First-principles data

MACE-MPA-0 (machine-learned potential) predicts that Sr₂Pd₂TeSeO₁₂ [#5] has a formation enthalpy of -1.44 eV per atom.
MACE-MPA-0 (machine-learned potential) predicts that K2CaPbCl6 [Fm-3m] has an atomic volume of 34.3 Å^3/atom.
GGA-PBEsol predicts that ordered Ta₀.₆Nb₀.₄C [#71] ((010) in-plane biaxial strain of +0.75%) has a density of states N(E) averaged over approximately E_F ± 0.2 eV of 0.335 states/eV per atom, a strain energy E_s of 3.274 meV atom⁻¹ and an average in-plane normal stress (+ tensile, − compressive) of 6.183 GPa.
HSE predicts that NaCaLuH6 [P-6] (+1.6% biaxial strain in the (11-20) plane) (remark: doubtful) has a directional harmonic mean hole mass ⟨1/m_h*⟩⁻¹ of 1.159 m0.
rVV10 gives C2H2N2S2 [Pbca] (at 3 GPa) (remark: without LO-TO splitting) a highest phonon wavenumber at q = 0 (without LO–TO splitting) of 3112 cm^-1.
SevenNet-l3i5 (machine-learned potential) predicts that the cesium rubidium tin fluoride CsRbSnF₆ [#149] has a formation enthalpy of -2.78 eV per atom.
r2SCAN+D3(BJ) gives WMo₂S₂Se₂Te₂ [#156] ((0001) in-plane biaxial strain of -2%) a strain along the (0001) plane normal of 0.728 %.
SOGGA gives the copper bismuth telluride Cu₃BiTe₄ [#215] a density of states N(E) averaged over approximately E_F ± 0.2 eV of 0.580 states/eV per atom.